crystal, symmetry, theory, magnetic moment per atom [Bohr magnetons per atom]
NbTi3Ge2, "Pm, #6", DFT (r2SCAN), 0.0